First-principles data

rhombohedral MoPd4 (#166) by HSE06 -> formation energy -0.05 eV atom⁻¹
trigonal NbSi5CGe5 (#156) by r2SCAN -> formation energy 0.36 eV atom⁻¹
hexagonal MgYAg2 (#194) by PBEsol -> formation energy -0.32 eV atom⁻¹
triclinic C14H14Cl2N2OZn (#2) by optB88-vdW (remark: doubtful: it includes the strain energy of another functional's geometry) -> formation energy -0.23 eV atom⁻¹
orthorhombic ScCoGeC (#26) by r2SCAN+rVV10 -> formation energy -0.04 eV atom⁻¹
orthorhombic BaLuAgS2Te (#63) by PET-MAD-S 1.6+D3(BJ) (machine-learned potential) -> formation energy -1.71 eV atom⁻¹
monoclinic Ge8H19AlCl2N2 (#4) by r2SCAN+D3(BJ) -> formation energy -0.10 eV atom⁻¹
hexagonal CaZnPH (#186) by WC (remark: doubtful: it includes the strain energy of another functional's geometry) -> formation energy -0.76 eV atom⁻¹
trigonal Al3B3N4P2 (#156) by PET-OMat-S (machine-learned potential) (remark: doubtful: it includes the strain energy of another functional's geometry) -> formation energy -0.56 eV atom⁻¹
monoclinic C10H10Cl2N2Pd (#12) by HSE06 (remark: doubtful: it includes the strain energy of another functional's geometry) -> formation energy -0.15 eV atom⁻¹
triclinic CuMoSe4 (#2) by PBEsol -> formation energy -0.21 eV atom⁻¹
orthorhombic V5Ir (#65) by TM (remark: doubtful: it includes the strain energy of another functional's geometry) -> formation energy -0.32 eV atom⁻¹
K2TaI6 (Fm-3m) by MACE-MPA-0 (machine-learned potential) -> formation energy -1.05 eV atom⁻¹
trigonal Sr3Mg2Ag2As4 (#164) by HSE06 -> formation energy -0.99 eV atom⁻¹
orthorhombic AgTlMnTe2 (#22) by MACE-MPA-0 (machine-learned potential) -> formation energy -0.21 eV atom⁻¹
InSH (Pm) by rev-vdW-DF2 -> formation energy -0.39 eV atom⁻¹